r²SCAN+rVV10 predicts that orthorhombic CsHgNpS3 (Cmcm) has a site moments (Np) of 3.69 μB.

Experiment gives HfAl3 (I4/mmm) a band gap of 0 eV (metallic, no gap). r2SCAN meta-GGA gives L12 HfAl3 (Pm-3m) a calculated band gap of 0.00 eV.